Fe4CoNi15 in P4/mmm was studied in SevenNet-l3i5 (machine-learned potential), where its formation energy from the elements equals -0.07 eV/atom.